First-principles data

Within PBEsol on HSE06 geometries, a La-on-Hf substitution adjacent to a W-on-Hf substitution in monoclinic HfO2 (charge +2, spin 1/2, about C1 symmetry, nucleus: W with 7 O at 1.83 to 2.23 Å, part of the defect, 4.6 Å from the atom with the most spin) is found to have a net spin on the atom (in its Voronoi cell) of 0.000 electrons.